Calculated properties

Formula & Symmetry & Functional & Result & experiment \\
\hline
monoclinic PdMo₂O₇ & C2 & HSE06 & computed least direct gap 3.32 eV; density 2.92 g/cm³; energy above competing phases 44 meV/atom & - \\
tetragonal Ru₂OsIr₃Be₂ & P4/mmm & r2SCAN & volume 12.3 Å³ per atom & - \\
tetragonal Ta₂NbSi & I-4 & r2SCAN & density 11.85 g/cm³; energy above competing phases 28 meV/atom; cohesive energy 7.22 eV/atom; states at Fermi level 0.59 per eV per atom & - \\
cubic Li₂NiGa & F-43m & r²SCAN, from the optical spectrum & plasma energy of the free electrons 6.93 eV & - \\
tetragonal Sc₂Ge₂O₇ (scandium pyrogermanate) & P4₁2₁2 & r²SCAN, of the electrons alone, at long wavelengths & refractive index 1.972; birefringence 0.022 & Sc2Ge2O7 (C2/m): refractive index = 1.847 \\
triclinic HgNbO₃ & P-1 & r²SCAN+D4 & lowest optical vibration 38 cm⁻¹; highest vibration at Γ, with the longitudinal shift 847 cm⁻¹; total width of the hyperbolic ranges 594 cm⁻¹; lowest polar vibration 38 cm⁻¹ & - \\
tetragonal RuCu₂AlSi & P4mm & r2SCAN & volume 12.2 Å³ per atom & - \\
trigonal LiCdBS₃ & P3₁ & r2SCAN & density 3.09 g/cm³; energy above competing phases 42 meV/atom; cohesive energy 3.79 eV/atom & - \\
orthorhombic PrZn₂ & Imma & PBEsol, quasi-harmonic to first order & mean linear thermal expansion at 300 K by PBEsol 18.1 10⁻⁶/K; mean Grüneisen parameter at 300 K by PBEsol 1.66; thermal pressure coefficient at 300 K by PBEsol 3.28 MPa/K & - \\
trigonal HgI₂ (mercury(II) iodide) & P-3m1 & r²SCAN+rVV10 & density 6.95 g/cm³; energy above competing phases 38 meV/atom; cohesive energy 1.51 eV/atom & HgI2 (P42/nmc): cohesive energy = 1.31 eV per atom (heats of formation); HgI2 (α, P42/nmc): density = 6.36 g/cm³ \\
monoclinic Ba₂CdWO₆ & C2/m & HSE06 & formation energy -2.42 eV per atom & - \\
hexagonal Ba₂Mo₃As₃ & P-6m2 & r²SCAN+rVV10 & formation energy -0.80 eV per atom & - \\